trigonal NaCaUBr6 (space group P-31c, trigonal)
functional: HSE06
calculated direct band gap: 3.09 eV

orthorhombic BiMn2Se4 (space group Cmcm, orthorhombic)
functional: r2SCAN
formation energy: -0.65 eV/atom

Ba3NiON2 (space group P4/mmm)
functional: HSE06
calculated direct band gap: 1.96 eV

tetragonal Pd4Au3Pb (space group I4/mmm, tetragonal)
functional: r2SCAN
volume: 16.9 Å³ per atom